Simulation summary

## La4Sb3As in Pm-3m
r2SCAN+rVV10 results
enthalpy of formation: -1.6 eV/atom

## RuCu2O3 in Pnna
r²SCAN results
enthalpy of formation: -0.7 eV/atom

## CoSiTe4 in P2/m
r2SCAN+rVV10 results
enthalpy of formation: -0.1 eV/atom

## MoW2N5 in Cm
r²SCAN results
enthalpy of formation: -0.5 eV/atom